Fe2TiHfH2 (Amm2, No. 38); PBE+rVV10L; net moment: 0.08 μB/atom
SnRuSr2O6 (I4/m, No. 87), uniaxial strain ∥ [110]: +1.5%; PBEsol; net moment: 0.20 μB/atom